DFT results

Q: What does r2SCAN+SOC give for the (11-20) surface of Sc4Ag2ZnGa (R-3m) (7.1 Å film)?
A: The electron work function is 3.9 eV.